PBE0-D3(BJ)/SMD//B3LYP-D4 run on the aqueous cleavage of the Si-C bond of Si(OH)3-C2H5 (a cluster model of a low-k film, as made or after a plasma) by HF2⁻, 3 further explicit waters, etchant at 1 mol/L, associative path (remark: this method missed its lab check) finished: activation free energy at 25 °C (largest rise from the reactants or any earlier minimum) = 161.1 kJ/mol, log10 of the Eyring rate constant per bond (s⁻¹) at 25 °C and 1 M etchant = -15.4
r²SCAN with half a core hole run on a-InGaZnO (In:Ga:Zn = 3:1:1), O atom (neighbours In at 2.15 Å (which has 5 O), In at 2.17 Å (5 O), In at 2.27 Å (6 O), In at 2.38 Å (6 O); 2.65 Å from the defect) at an O vacancy (charge +2; the missing O was bonded to 4 In; nearest metals In at 2.2 Å, In at 2.4 Å, In at 2.5 Å, In at 2.8 Å and Zn at 3.3 Å), broadening width 1 eV, energies corrected to reproduce the experimental peak in ZnO (remark: such values missed their lab check; a learned potential made the glass; includes a lasting rearrangement of the glass) finished: oxygen K-edge XAS onset (0.25 Mb cross-section threshold) = 531.26 eV, center of mass of the O K-edge XAS spectrum between 528 and 548 eV = 537.88 eV, 1st peak energy in O K-XANES (of 2 peaks) = 534.1 eV, position of the 2nd of 2 oxygen K-edge absorption peaks = 539.1 eV
HSE06 ΔSCF on r²SCAN+rVV10 geometries run on clean AlN(10-10) surface, O atom (bonded to C, and to Al of the surface; O-C 1.21 Å, O-surface Al 1.87 Å; one of 2 alike) of intact adsorbed Mo(CO)6, adsorption density 1.08 nm⁻² (remark: its lab check passed, but had no case like this; a bond of the surface opens) finished: O 1s core-level binding energy (CLBE, from the surface's pre-adsorption vacuum level, aligned to one measured peak) = 537.98 eV
DFT-r2SCAN run on 2H-WS2, Cl–H defect pair (Cl_S–H_i), 2H polytype, at the measured lattice, charge -1, Cs symmetry, local vibrational mode: the 2nd highest of 5 finished: kinetic energy distribution (KED) fraction for the H atom in the defect = 0.99, angle of the mode eigenvector to the crystallographic c axis at the defect's hydrogen atom = 20 deg
ωB97M-V/SMD//B3LYP-D4 run on aqueous-phase silicon–nitrogen bond scission by two HF in silicon nitride modeled as the SiH(OH)2-NHSiH3 cluster, 3 additional explicit water molecules, 1 M preassociated etchant, associative pathway (remark: this method missed its lab check; in ωB97M-V/SMD it lies below a neighboring minimum, so is no barrier from that side) finished: G_rel(TS2) at 25 °C (Si–N bond rupture, isolated reactants = 0) = -14.8 kJ/mol
DD-RSH-CAM run on tetragonal ordered In0.5Al0.5P [P-4m2], Pt interstitial defect (Pt_i) (remark: a lower state may be missing; spin-orbit coupling matters here, and is left out; less sure for a partly filled d or f shell; a charge may not be stable; this method missed its lab check) finished: E(+1/+2) - E_VBM = 0.02 eV, E_CBM - E(+1/+2) = 2.36 eV
r²SCAN+rVV10 on rescaled r²SCAN geometries run on Hf [P63/mmc], B migration by the interstitial mechanism (remark: the same calculation in r2SCAN missed its lab check on diffusivities) finished: migration energy for three-dimensional diffusion excluding zero-point energy = 2.20 eV, 3D diffusion barrier with r2SCAN zero-point correction = 2.16 eV
transition-state theory on HSE06-D3(BJ)//r²SCAN+rVV10 with a ωB97M-V cluster correction run on α-cristobalite SiO2(101) at a hydroxyl coverage of 4.9 nm⁻² (one OH per silanol Si), reaction O-AlMeCl* + H2O → O-AlMe(OH)* + HCl (co-reactant's ligand exchange; following O-H* + AlMe2Cl → O-AlMeCl* + CH4; the grafted Al is bonded to one O and one OH of the surface), periodic cell with a 1.63 nm² cross section (remark: r2SCAN+rVV10 missed its lab check on barriers; a higher saddle may lie on the way) finished: decadic logarithm of the rate of passage over the barrier (s⁻¹ per empty site) starting from gas at 1 Torr and 300 °C = -1.0, decadic logarithm of the rate of passage over the barrier (s⁻¹ per empty site) starting from gas at 1 Torr and 400 °C = -0.6, log_10 k(100 °C) for barrier crossing by the adsorbed reactant (k in s⁻¹) = -5.5, log_10 k(200 °C) for barrier crossing by the adsorbed reactant (k in s⁻¹) = -1.7, log_10 k(300 °C) for barrier crossing by the adsorbed reactant (k in s⁻¹) = 0.8, log_10 k(400 °C) for barrier crossing by the adsorbed reactant (k in s⁻¹) = 2.5
RPBE run on silicon dangling bond with two Si neighbors and one O neighbor, near the interface between Si(001) and HfSiO4, 0.7 Å into the Si from interface 1, the upper (001) face of Si against HfSiO4, total charge 0, reaction: among the atoms of Si• + HCl, a step that breaks O-Hf and O-H and forms Si-H and Si-Cl (remark: one path at one site in one model; not checked against measurements) finished: EFS relative to neutral DB + HCl(g) = 0.63 eV
DFT-r2SCAN run on hexagonal B2 Hf1 [P6/mmm], AlB2-type phase, stretched in the [10-10] direction under uniaxial stress conditions finished: transverse strain perpendicular to the loading direction and to [-12-10] at 1% tensile strain = -0.3 %, transverse strain perpendicular to the loading direction and to [-12-10] at 2.5% tensile strain = -0.6 %, transverse strain perpendicular to the loading direction and to [-12-10] at 5% tensile strain = -1.2 %, transverse strain perpendicular to the loading direction and to [-12-10] at 7.5% tensile strain = -2.0 %, transverse strain perpendicular to the loading direction and to [-12-10] at 10% tensile strain = -2.8 %, transverse strain perpendicular to the loading direction and to [-12-10] at 11.3% tensile strain = -3.2 %
HISS run on H at an O vacancy site in amorphous In W oxide with In and W in the atomic ratio 5:1 (remark: a learned potential made the glass; not checked against measurements; in r2SCAN it would probably ionise first at some sites) finished: SD over sites of the lowest one-hop barrier from H on a metal to a hydroxyl, charge state +1 = 0.32 eV, SD over sites of the lowest one-hop barrier, H moving among the metal atoms, q = +1 = 0.80 eV
HSE06 on r²SCAN geometries run on a-InZnO (In:Zn = 5:1), O atom (bonded to 4 In; 2.74 Å from the defect) at interstitial H (charge -1; as H on metal; nearest metals In at 1.9 Å, In at 2.0 Å, Zn at 2.7 Å, In at 2.9 Å and In at 3.5 Å) (remark: such values missed their lab check; a learned potential made the glass; usually not the lowest form at this charge; includes a lasting rearrangement of the glass) finished: electric quadrupole coupling constant C_Q of the O-17 nucleus = -1.46 MHz
DFT-HSE06 run on rhombohedral LaAlO3 [R-3c], Ga on La's site (remark: r2SCAN misplaces the host's 4f levels; the host's gap may be too narrow) finished: E(-2/0) - E_VBM = 3.36 eV, E_CBM - E(-2/0) = 2.12 eV
B3LYP-D4/C-PCM run on first transition state for Sc–N bond cleavage in Sc(OH)2(H2O)-NHSc(OH)2(H2O) (ScN cluster model) by HF in water, 3 further explicit waters, etchant at 1 mol/L, a path on which the metal first binds the new group; at this point: Sc-F forms finished: imaginary frequency (absolute value) = 126 cm-1, Sc-F distance (forming bond) = 2.729 Å
PBEsol ΔSCF on r²SCAN+rVV10 geometries run on bare Ni(111), C atom (in C2H5Zn; bonded to 3 H and C) of the adsorbed product of the step ZnEt2 → ZnEt* + Et*, coverage 1.20 per nm² (remark: not checked against measurements; the product may have lower forms; the hole is probably overscreened in this small cell; a charge-transfer final state, so the main line may lie higher) finished: ΔBE (C 1s, adsorbate-free surface WF added) vs. C bonded to 3 H and C in DEZn gas = -0.91 eV
r²SCAN + Landauer transport run on Ag substituting for Cu at the Σ5 (310)[001] symmetric tilt grain boundary in θ-CuAl2, 2.2 solute atoms per nm² (remark: this method missed its lab check on pure metals' clean boundaries; may include another fault beside the boundary; may not be converged) finished: RA_doped − RA_clean = 0.003 fΩ m², areal resistance = 0.506 fΩ m², 1 − T̄ (T̄ = mean electron transmission probability) = 31.9 %, specific Landauer conductance (per unit area) = 0.6303 ×10¹⁵ S/m²
DFT-HSE06 run on tetragonal GeO2, H interstitial defect (H_i), in the q = +1 charge state finished: smallest eigenvalue of the on-site force-constant matrix of H = 3.0 eV/Å², on-site IFC of H (intermediate axis) = 5.7 eV/Å², on-site spring constant k_max of hydrogen in the direction of greatest stiffness = 39.8 eV/Å²
DD-PBE0 on HSE06 geometries run on hexagonal GaN, Sc–N defect pair (Sc_Ga–N_i), charge +1, spin 1, about Cs symmetry, nucleus: Ga with 4 N at 1.95 to 1.96 Å, 3.62 Å from the atom with the most spin finished: ⁶⁹Ga quadrupolar coupling constant CQ = 1.66 MHz, spin density integrated over the atom's Voronoi cell = 0.000 electrons
r²SCAN+rVV10//rev-vdW-DF2 run on CH2CH(CH)O* → CH2CHO* + CH* on Pt(111) (remark: not checked against measurements) finished: surface reaction energy ΔE, each adsorbate in its own cell = -1.31 eV
DFT-r2SCAN run on cubic F1 Li1 [Fm-3m], under [111] uniaxial tensile stress (remark: past the first instability in r2SCAN) finished: transverse strain perpendicular to the loading direction and to [1-10] at 17.5% tensile strain = -0.8 %, transverse strain perpendicular to the loading direction and to [1-10] at 20% tensile strain = -0.6 %, transverse strain perpendicular to the loading direction and to [1-10] at 22.5% tensile strain = -0.5 %, transverse strain perpendicular to the loading direction and to [1-10] at 25% tensile strain = -0.2 %, transverse strain perpendicular to the loading direction and to [1-10] at 27.5% tensile strain = 0.2 %, transverse strain perpendicular to the loading direction and to [1-10] at 30% tensile strain = 0.6 %
r²SCAN-D4//ωB97X-D3(BJ) run on product complex of the gas-phase protolysis WF6 + CH3C(O)OH → W(CH3C(O)O)F5 + HF, singlet state (remark: not checked against measurements) finished: ΔH_298 with respect to the isolated reactants = 16.7 kJ/mol
DFT-HSE06 run on 4H-SiC, Mg–Si defect pair (Mg_Si–Si_C), cubic-like C and Si lattice sites, q = +1: m_tot = 1 μ_B, q = 0: m_tot = 0 μ_B, metastable geometry used for q = +1 (remark: one charge is never the lowest (negative U); from an extrapolated curve; such barriers missed their lab check, and real ones can be far lower) finished: Eb,p (classical, CC diagram, q = 0 before capture) = 0.08 eV
HSE06 ΔSCF on r²SCAN+rVV10 geometries run on bare β-Si3N4(0001), Ti atom (in C6H18N3Ti; bonded to 3 N, and to 3 N of the surface) of reacted Ti(NMe2)4 (split into C6H18N3Ti (on N and Si) and C2H6N (on Si)), coverage 0.67 per nm² (remark: its lab check passed, but had no case like this; the surface is metastable, as it has a lower form; its calibration, in a metal, may not carry over; other products may be lower; less sure, as electrons probably drifted into a level that the hole pulls down; less sure for a transition metal in a compound) finished: Ti 2p3/2 core-level binding energy (CLBE, from the surface's pre-adsorption vacuum level, aligned to one measured peak) = 462.48 eV
PBEsol ΔSCF on HSE06 geometries run on monoclinic HfO2(001) film on an amorphous SiO2 substrate, O atom (bonded to 1 Si at 1.59 Å and 1 Hf at 1.96 Å with an angle of 154°; 3.2 Å from the defect's centre; 1.5 Å into the amorphous SiO2 from the interface) at an O vacancy with added 2 H (charge 0; 1.2 Å into the monoclinic HfO2 from the interface) in a stack (remark: atoms' shifts narrowly missed their lab check; one small model of the interface; includes this model's interface dipole) finished: O 1s XPS peak shift on the binding-energy scale, measured from the mean position inside the defect-free monoclinic-phase HfO2 = 0.08 eV, O 1s initial-state BE shift relative to the average for atoms inside pristine monoclinic HfO2 = -0.66 eV, final-state (screening) contribution to the O 1s binding-energy shift with respect to the mean peak position inside the monoclinic HfO2 without the defect = 0.74 eV
r²SCAN+rVV10//rev-vdW-DF2 run on the reaction W(C6H6)2(g) + 6 H2(g) → W(s) + 6 C2H4(g) (remark: this method missed its lab check, putting depositions too far uphill) finished: ΔE_elec of reaction = -1.42 eV, ΔG at 200 °C with each gas at 1 bar = -1.11 eV, ΔG at 300 °C with each gas at 1 bar = -1.21 eV, ΔG at 400 °C with each gas at 1 bar = -1.30 eV
DFT-HSE06 run on diamond cubic Si [Fd-3m], N–Se defect pair (N_Si–Se_Si), charge 0, spin 1/2, about C3v symmetry, nucleus: Si with 3 Si at 2.33 to 2.35 Å and 1 Se at 2.42 Å, with the most spin, mean of 3 alike (remark: the cell is far too small for this state; sensitive to the k-mesh; the isotropic part lacks core polarization) finished: ²⁹Si principal hyperfine coupling constant (smallest in magnitude) = -6.20 MHz, middle principal silicon-29 HFC value by magnitude = -6.27 MHz, ²⁹Si A-tensor eigenvalue of greatest magnitude = -24.1 MHz
B2GP-PLYP-D3(BJ)//ωB97X-D3(BJ) run on the gas-phase dissociative ionization e⁻ + SiMe(NMe2)2 → SiMe(NMe2) + NMe2⁺ (rearranged) + 2 e⁻ (remark: not checked against measurements) finished: reaction threshold energy from thermochemistry at 0 K = 8.00 eV
harmonic transition-state theory on r²SCAN+rVV10//rev-vdW-DF2 run on the reaction CH3OH* → CH3O* + H* on Ru(0001) precovered with 1.9 (MeCp) per nm², 1.59 nm² cell (remark: the same calculation in rev-vdW-DF2 missed its lab check on clean surfaces' barriers) finished: log10(k1/s⁻¹), forward step, T = 200 °C = 7.7, log10(k1/s⁻¹), forward step, T = 300 °C = 8.6, log10(k1/s⁻¹), forward step, T = 400 °C = 9.2, base-10 logarithm of the per-site reverse rate constant in s⁻¹ at 300 °C and unit coverages = 0.4
HSE06 on r²SCAN+rVV10 geometries run on Sr-Zr codoped zincblende GaN with 12.5% and 12.5% of the cations replaced, respectively, no applied stress, one SQS realization with cell contents Ga36Sr6Zr6N48 (remark: not checked against measurements) finished: VBM position with the wurtzite VBM as zero, anion-aligned = -0.24 eV, LUMO level relative to the wurtzite phase's LUMO, aligned at the anions = -0.09 eV
r²SCAN on HSE06 geometries run on HfZrO4 [Pc], La on Hf's site next to Si on Hf's site, polar orthorhombic phase, Hf and Zr in alternate (001) planes, charge 0, spin 1/2, about C1 symmetry, nucleus: O with 2 Hf at 2.07 to 2.12 Å and 1 Zr at 2.14 Å, 2.55 Å from the atom with the most spin (remark: a lower, rearranged state exists; in a test radical the isotropic part was over 25% off the all-electron value) finished: a_iso(¹⁷O) = -13.0 MHz, uniaxial hyperfine constant b of the oxygen-17 nucleus (A∥ = a + 2b) = -11.3 MHz
DFT-r2SCAN run on an Al dangling bond (backed by three N) with Ge in place of the Al near the interface of Si3N4 on the polar faces of Al0.25Ga0.75N, 0.7 Å into the Al0.25Ga0.75N from interface 1, the metal face, (0001), of Al0.25Ga0.75N against Si3N4 (remark: one site in one model; the same calculation in HSE06 missed its lab check) finished: Fermi level position above the Al0.25Ga0.75N VBM where the stable charge state changes between +1 and 0 = 1.05 eV
RPBE//r²SCAN+rVV10 run on hydroxylated wurtzite ZnO(0001) surface with a bridging OH density of 5.6 nm⁻², reaction O-In(NMe2)2* + H2O → O-In(NMe2)(OH)* + HNMe2 (co-reactant's ligand exchange; following O-H* + In(NMe2)3 → O-In(NMe2)2* + HNMe2; the grafted In is bonded to one O and one OH of the surface), 1.08 nm² slab cell (remark: r2SCAN+rVV10 missed its lab check on barriers; a barrierless path may exist; the polar slab has an unscreened field; the reference surface relaxed to a lower form) finished: activation barrier, largest rise from a minimum to a saddle = 0.35 eV, apparent barrier referenced to separated reactants = -0.26 eV, activation energy of the reverse reaction starting from an intermediate = 0.28 eV, overall kinetic barrier for reaction and desorption (largest cumulative climb between any state and a later one) = 0.91 eV